Simulation summary

Task: estimate the DFT-r2SCAN result for an O atom (bonded to 2 In and 1 Zn; 2.82 Å from the defect) at interstitial H (charge +1; as a hydroxyl; nearest metals Ga at 2.5 Å, Zn at 2.7 Å, In at 2.9 Å, Ga at 3.0 Å and In at 3.0 Å) in underdense amorphous InGaZnO₄ of density 5.24 g/cm³ (remark: such values missed their lab check; a learned potential made the glass).
Answer: ¹⁷O QCC (C_Q) 4.91 MHz and quadrupole asymmetry parameter η 0.54